Simulation summary

CaPbP2O8 [C2/c]
functional: DFT-PBEsol
mass density: 4.560 g/cm³
average nearest-neighbor distance: 1.653 Å
length of lattice vector a: 16.57 Å
lattice constant b: 5.372 Å
c lattice constant: 8.106 Å
angle between the a and c axes of the conventional cell: 118.0 degrees

MgPbF4 [Cmcm]
functional: rev-vdW-DF2
remark: doubtful
direction-averaged hole mass m_h (harmonic mean): 1.741 mₑ

α-boron suboxide
functional: r2SCAN+rVV10
calculated smallest valence-to-conduction band gap at the same k-point: 2.095 eV

WC-type zirconium monotelluride, uniaxial strain ∥ [11-20]: +2.4%, transverse dimensions constant
functional: PET-OMAD-S (machine-learned potential)
strain energy per atom: 5.739 meV atom⁻¹
uniaxial stress (tension positive): 3.206 GPa

SnSb4Se7 [P-3m1]
functional: DFT-PBEsol
remark: doubtful: it includes the strain energy of another functional's geometry
E_f: -0.3 eV per atom

VSiC2 [P3m1], -0.5% [11-20] uniaxial strain
functional: DFT-r2SCAN
length of lattice vector a: 3.111 Å
c lattice constant: 15.61 Å
mass density: 3.935 g/cm³
average nearest-neighbor distance: 1.898 Å
shortest V–neighbor distance in the first coordination shell: 1.904 Å
distance from vanadium to the furthest atom in its first coordination sphere: 2.037 Å

Ga3BN2P2 [P3m1]
functional: DFT-PBEsol
E_f: 0.1 eV per atom

La6P2SbAs3 [Cm]
functional: DFT-r2SCAN
density of states within about 0.4 eV of the Fermi energy: 0.118 states/eV per atom

AlTi4C2S [P-6m2]
functional: DFT-r2SCAN
average volume per atom: 13 Å^3/atom

Ga5InB2P8 [R3m], with the lattice vectors of InGa5B2As8
functional: DFT-r2SCAN
average nearest-neighbor distance: 2.310 Å
average first-shell bond length around the P site: 2.396 Å

AuLuP2 [P4/nmm]
functional: optB86b-vdW
remark: doubtful: it includes the strain energy of another functional's geometry
E_f: -0.7 eV per atom

InNi2 [Fd-3m]
functional: PET-OMat-S (machine-learned potential)
Debye temperature from elastic constants: 280.1 K

Y2Ti6N [P-3m1], external pressure of 3 GPa
functional: DFT-r2SCAN
density of states within about 0.2 eV of the Fermi energy: 0.959 states/eV per atom

CdPt2Mo [P4/mmm], with the lattice vectors of CrPt2Cd
functional: HISS
calculated band gap E_g: 0.0 eV

layered hexagonal MoMgN2, under biaxial strain of -1.5% in the (0001) plane
functional: GW (G0W0@PBEsol)
calculated band gap E_g: 1.4 eV

Sn2GePb5 [Imm2]
functional: r2SCAN+SOC
density of states within about 0.4 eV of the Fermi energy: 0.172 states/eV per atom

Pb3Ge3S2Se4 [P-3m1]
functional: DFT-PBEsol
mass density: 7.082 g/cm³
average nearest-neighbor distance: 2.850 Å
length of lattice vector a: 4.051 Å
c lattice constant: 20.12 Å
mean distance between the germanium site and the 6 closest atoms: 2.802 Å

Sn2PbCaO6 [Pmm2]
functional: DFT-r2SCAN
length of lattice vector a: 4.044 Å
lattice constant b: 8.112 Å
c lattice constant: 4.115 Å
mass density: 7.143 g/cm³
average nearest-neighbor distance: 2.122 Å
shortest O–neighbor distance in the first coordination shell: 2.005 Å

Al3Sc9O2 [P-3m1], -3.6% [11-20] uniaxial strain
functional: MACE-MPA-0 (machine-learned potential)
strain energy per atom: 10.34 meV atom⁻¹
uniaxial stress (tension positive): -5.095 GPa

ZrSnSe2Te2 [P2/m], on the lattice of TiSnSe2Te2
functional: r2SCAN+D3(BJ)
B_0: 44 GPa

Al4ZnAs4S [R3m], under biaxial strain of -1.2% in the (0001) plane
functional: GW (G0W0@r2SCAN)
calculated smallest valence-to-conduction band gap at the same k-point: 2.495 eV

AlWMo2 [P4/mmm]
functional: DFT-PBEsol
remark: without LO-TO splitting
highest phonon wavenumber at q = 0 (without LO–TO splitting): 337 1/cm

BaAu5 [P6/mmm]
functional: RPA@r2SCAN
E_f: -0.3 eV per atom

SnAgSr2 [P21/m]
functional: WC
average volume per atom: 32 Å^3/atom